compound & symmetry & functional & lowest zone-centre optic mode frequency (negative when imaginary) [cm-1] \\
\hline
Hf₂ZrCN & R3m, no. 160 & PBEsol & 66.27 \\
NiClI & R3m, no. 160 & PBE+D3(BJ) & 110.4 \\
ordered W₀.₅Mo₀.₅O₂ & Cm, no. 8 & r2SCAN+D3(BJ) & 198.8 \\
In₆Se₅S & Cm, no. 8 & PET-OMat-S+D3(BJ) (machine-learned potential) & 25.23 \\